Task: estimate the DFT-HSE06 result for a substitutional Sr impurity at the Hf site in monoclinic HfO$_{2}$ [No. 14] (net spin 2 μB at charge +2 and 1 μB at charge +1, in a metastable form at charge +1) (remark: the host also self-traps holes; such energies were too low in their lab check).
Answer: E$_{opt}$ (vertical), hole photoionization to the valence band from charge +2 2.00 eV

Task: estimate the HISS result for a substitutional Mg impurity at the Zn site adjacent to an O vacancy in InGaZnO$_{4}$ [No. 10] (with its cations ordered, on the O site with 3 In + 1 Zn neighbours at a mean 2.12 Å, net spin 0 μB at charge +2 and 1 μB at charge +1) (remark: one charge is never the lowest (negative U); the pair isn't bound at some charges; such values missed their lab check).
Answer: vertical photoionisation energy for electron release from charge state +1 1.89 eV and vertical emission energy for recombination of a valence band hole with the defect in charge state +1 2.15 eV